Computed values

Crystal; Symmetry; System; Theory; Remark; Surface energy [J/m²]
Ag2 Hg1 S1 Se3 Si1 (001) surface; Cm; -; r2SCAN; may be polar; 0.71
N2 O3 Ti3 (110) surface; Cmcm; -; r2SCAN; -; 0.94
Mn3 O6 Te1 (11-23) surface; R-3; -; r2SCAN+U; may be polar; 0.95
Ho1 Ir1 Si2 (021) surface; Cmcm; -; r2SCAN; -; 1.53
Hg1 In1 Lu1 (0001) surface; P63mc; -; PBEsol; -; 1.12
B6 Ba3 Ge2 O16 (011) surface; P-1; -; r2SCAN; -; 0.63
Ga4 Mg7 Sr3 (013) surface; Immm; -; r2SCAN; -; 0.77
Cd1 Mg2 S5 Zn2 (001) surface; I-4m2; -; r2SCAN; -; 0.71
Cs2Cr3Te6; C2/m; (10-1) surface; r2SCAN; -; 0.26
Al1 Cl6 Tl3 (201) surface; Cmc21; -; r2SCAN+rVV10; -; 0.19
O6 Pb4 Ti1 (110) surface; Cc; -; r2SCAN; -; 0.32
Au2 S1 (110) surface; Pn-3m; -; r2SCAN; -; 0.47
Pt1 Si1 Sr1 (0001) surface; P-6m2; -; r2SCAN; -; 1.10
ordered Cd0.25Zn0.75S (310) surface; P-43m; -; r2SCAN+rVV10; -; 0.87
TaGe; Pnma; (001) surface; r2SCAN; -; 1.13
Ca2 O8 W3 (010) surface; Cm; -; r2SCAN+U; perhaps lowered by a distortion; 1.68
Cu3 Te8 Zr3 (0001) surface; R-3m; -; r2SCAN; -; 0.14
Ba2In2Se5; Pbca; (100) surface; r2SCAN; -; 0.37
Sc6Te2S; P21/c; (001) surface; r2SCAN; -; 0.98
Ga2 Ta3 (221) surface; P4/mbm; -; r2SCAN; -; 2.56
Fe3 Ge2 (0001) surface; P-6m2; -; r2SCAN; -; 1.47
As1 Ni1 Sc2 (001) surface; P21/m; -; r2SCAN+rVV10; -; 1.51
Sc4MgIn3; Pmma; (100) surface; r2SCAN+rVV10; -; 1.28
Hg1 Se3 Zn2 (33-1) surface; Cc; -; r2SCAN+rVV10; -; 0.46
Al1 Ge1 Sr1 (11-22) surface; P-6m2; -; r2SCAN; -; 0.73
Au3 In3 Sr1 (001) surface; Pmmn; -; r2SCAN; -; 0.78
Bi1 S2 Sc4 (131) surface; Cmcm; -; r2SCAN; -; 0.90
Ge1 Sc4 Te4 (001) surface; C2/m; -; r2SCAN+D4; -; 0.38
As3 Ga5 Te3 (011) surface; Pc; -; r2SCAN+rVV10; -; 0.68
B1 Er1 Fe4 (10-12) surface; P6/mmm; -; r2SCAN; -; 2.42
Bi1 Hg8 (101) surface; I4/mmm; -; r2SCAN+rVV10; perhaps lowered by a distortion; 0.39
Ag1 Cu1 In2 Se4 (110) surface; I-4; -; r2SCAN+rVV10; -; 0.50